First-principles data

| formula | space group | case | theory | remark | result |
|---|---|---|---|---|---|
| tetragonal niobium monophosphide | No. 109 | freestanding 0.66-nm-thick (112)-oriented thin film, 6 atomic planes, different top and bottom terminations (top: Nb), ordered array of 3.4 N adatoms per nm² on the upper surface | RPBE on rescaled r²SCAN geometries | functionals differ widely on its moments | Fermi-level DOS normalized per conductor atom 0.653 states/(eV atom) |
| HfO2 | Pca21 | Sc on Hf's site, charge 0, spin 1/2, about C1 symmetry, nucleus: O with 2 Hf at 2.02 to 2.11 Å and 1 Sc at 2.16 Å, 2.68 Å from the atom with the most spin | DD-PBE0 on HSE06 geometries | a lower, rearranged state exists; the electron may be partly the host's own | ¹⁷O A_iso -5.45 MHz; ¹⁷O anisotropic HFCC A_aniso (A∥ = A_iso + 2A_aniso) -7.70 MHz; integrated spin magnetization in the atom's Voronoi volume 0.043 electrons |